1. tin diselenide/W₀.₇₅Mo₀.₂₅S₂ vdW heterojunction: r2SCAN+rVV10 adhesion energy 15.11 meV/Å^2, interlayer spacing 3.449 Å, interface dipole (ID) -0.009 eV
2. lead iodide/hafnium nitride chloride vdW heterojunction: r2SCAN+rVV10 adhesion energy 9.81 meV/Å^2, interlayer spacing 3.52 Å, interface dipole (ID) 0.039 eV
3. PtSeTe/HfSeS vdW heterojunction: r2SCAN+rVV10 (remark: unreliable, as it has next to no gap) adhesion energy 14.28 meV/Å^2, interlayer spacing 3.564 Å, interface dipole (ID) -0.133 eV
4. MoSi₂N₄/MgAl₂Se₄ vdW heterojunction: r2SCAN+rVV10 adhesion energy 15.56 meV/Å^2, interlayer spacing 3.366 Å, interface dipole (ID) -0.082 eV
5. molybdenum diselenide/tellurium dioxide vdW heterojunction: r2SCAN+rVV10 adhesion energy 16.14 meV/Å^2, interlayer spacing 3.153 Å, interface dipole (ID) 0.074 eV
6. In2Se3-tet/gallium(II) sulfide vdW heterojunction: r2SCAN+rVV10 adhesion energy 11.93 meV/Å^2, interlayer spacing 3.544 Å, interface dipole (ID) 0.028 eV
7. W₀.₅Mo₀.₅S₂/hafnium disulfide vdW heterojunction: r2SCAN+rVV10 adhesion energy 15.86 meV/Å^2, interlayer spacing 3.374 Å, interface dipole (ID) -0.029 eV
8. WTe2 on TiNBr: r2SCAN+rVV10 (remark: unreliable, as it has next to no gap) adhesion energy 15.75 meV/Å^2, interlayer spacing 3.659 Å, interface dipole (ID) -1.181 eV
9. MoTeSe on MoSSe: r2SCAN+rVV10 adhesion energy 17.50 meV/Å^2, interlayer spacing 3.526 Å, interface dipole (ID) 0.038 eV
10. PtSeTe/tungsten sulfoselenide vdW heterojunction: r2SCAN+rVV10 adhesion energy 15.97 meV/Å^2, interlayer spacing 3.628 Å, interface dipole (ID) -0.107 eV
11. PtSeTe on Mo0.25W0.75Te2: r2SCAN+rVV10 adhesion energy 15.74 meV/Å^2, interlayer spacing 3.848 Å, interface dipole (ID) 0.086 eV
12. phosphorene/PbBi₂Te₄ vdW heterojunction: r2SCAN+rVV10 adhesion energy 16.51 meV/Å^2, interlayer spacing 3.479 Å, interface dipole (ID) 0.045 eV